{"formula": "tetragonal ZnAuNi₂", "sg": "I4/mmm", "case": "-1.5% biaxial strain in the (001) plane", "xc": "DFT-PBEsol", "mean Fermi speed [10⁵ m/s]": 3.029, "strain energy per atom [meV/atom]": 2.017, "direction-averaged in-plane stress σ_ip (positive for tension) [GPa]": -1.673}
{"formula": "rhombohedral AuIrBa₂", "sg": "R3m", "xc": "DFT (LDA)", "mean Fermi speed [10⁵ m/s]": 2.301}
{"formula": "ScSb", "sg": "Pm-3m", "xc": "AM05+SOC", "remark": "doubtful", "mean Fermi speed [10⁵ m/s]": 2.775}
{"formula": "hexagonal palladium monotelluride (PdTe)", "sg": "P6₃mc", "xc": "AM05", "remark": "doubtful", "mean Fermi speed [10⁵ m/s]": 5.322}
{"formula": "VPt3", "sg": "Pm-3m", "case": "at 3 GPa", "xc": "DFT-PBEsol", "remark": "doubtful", "mean Fermi speed [10⁵ m/s]": 2.530}
{"formula": "rhombohedral titanium diselenide (TiSe₂)", "sg": "R3̄m", "case": "+1.6% biaxial strain in the (0001) plane", "xc": "rev-vdW-DF2", "mean Fermi speed [10⁵ m/s]": 3.526, "strain energy per atom [meV/atom]": 3.785, "direction-averaged in-plane stress σ_ip (positive for tension) [GPa]": 1.752}
{"formula": "BaLa2Ir", "sg": "R-3m", "case": "+1% biaxial strain in the (0001) plane", "xc": "DFT-r2SCAN", "remark": "doubtful", "mean Fermi speed [10⁵ m/s]": 3.080}
{"formula": "cubic Ga₃Y", "sg": "Pm3̄m", "case": "-3% biaxial strain in the (001) plane, other dimensions held", "xc": "DFT-r2SCAN", "remark": "doubtful", "mean Fermi speed [10⁵ m/s]": 7.512}
{"formula": "tetragonal In₂CaSb", "sg": "P4/mmm", "case": "at 4.5 GPa", "xc": "mBEEF", "remark": "doubtful", "mean Fermi speed [10⁵ m/s]": 7.953}
{"formula": "hcp Mg", "sg": "P63/mmc", "case": "+3% biaxial strain in the (0001) plane, other dimensions held", "xc": "DFT-PBEsol", "mean Fermi speed [10⁵ m/s]": 10.23, "direction-averaged in-plane stress σ_ip (positive for tension) [GPa]": 2.381}
{"formula": "cubic Pd₃V", "sg": "Pm3̄m", "case": "-1% biaxial strain in the (001) plane", "xc": "AM05", "remark": "doubtful", "mean Fermi speed [10⁵ m/s]": 2.120}
{"formula": "cubic SnTi₃", "sg": "Pm3̄m", "case": "+3.38% shear strain between [110] and [001]", "xc": "DFT-PBEsol", "remark": "doubtful", "mean Fermi speed [10⁵ m/s]": 1.907}
{"formula": "tetragonal Ga₂ZnTa", "sg": "P4/mmm", "case": "on the lattice of TaZnAl2", "xc": "DFT-PBEsol", "remark": "doubtful", "mean Fermi speed [10⁵ m/s]": 6.066}
{"formula": "cubic AgW₂Ta", "sg": "Fm3̄m", "xc": "DFT-r2SCAN", "remark": "doubtful", "mean Fermi speed [10⁵ m/s]": 2.424}
{"formula": "MoIr2", "sg": "P6/mmm", "case": "on the lattice of MoNi2", "xc": "rMGGAC", "remark": "doubtful", "mean Fermi speed [10⁵ m/s]": 6.764}
{"formula": "Cu3Au-type Pt₃Ti", "case": "-3% uniaxial strain along [110]", "xc": "PBEsol+D3(BJ)", "mean Fermi speed [10⁵ m/s]": 2.616, "strain energy per atom [meV/atom]": 17.95, "uniaxial stress σ (positive in tension) [GPa]": -14.11}